First-principles data

| crystal | space group | system | theory | remark | computed band gap Eg [eV] |
|---|---|---|---|---|---|
| HgZn4SeTe4 | Cm | at 4.5 GPa | HSE | - | 1.62 |
| AuCu | Pm-3m, no. 221 | - | GW (G0W0 from PBEsol) | - | 0.00 |
| Cu2B2SSe3 | Pc | - | r²SCAN | - | 1.69 |
| Ni3Pb | Pm-3m, no. 221 | - | BLYP | - | 0.00 |
| KMgCuTe2 | P2/c | - | HSE | - | 2.70 |
| CoPtPd2Si5 | P3m1, no. 156 | ε = +3% along [0001], all other strain components zero | rev-vdW-DF2 | - | 0.00 |
| NaCNS | Pbcm, no. 57 | - | GGA-PBEsol | - | 4.13 |
| UMn2Sn2 | I4/mmm, no. 139 | - | HSE | not the ground state | 0.00 |
| Ni3CuInBi | P-6m2 | - | HISS+SOC | - | 0.00 |
| C4H2N10O7 | Pc, no. 7 | at a pressure of 6 GPa | SOGGA11 | - | 2.04 |
| ScTiNi4Al2 | P-6m2, no. 187 | - | HSE | - | 0.00 |
| Se2I | C2/m, no. 12 | - | HSE06+D3(BJ) | - | 1.06 |